Calculated properties

cobalt metal (No. 225), one sulfur atom captured by a single vacancy, ferromagnetic phase, vacancy content at equilibrium, exposed to 1 bar of H2S and 1 bar of H2, barring compound precipitation by r2SCAN on rescaled RPBE geometries (remark: not checked against measurements; it has a very soft mode at the vacancy, so its vibrations are rough; this functional tends to overestimate metals' moments) => log10 of the sulfur solubility (atoms per host atom) at 100 °C -18.5, log10 of the sulfur solubility (atoms per host atom) at 400 °C -10.4, log10 of the sulfur solubility (atoms per host atom) at 800 °C -6.5